Computed values

optB88-vdW predicts that monoclinic Au2P3TeI2 (space group Pm) has an average DOS within approximately ±0.4 eV of the Fermi level of 0.564 states/eV per atom.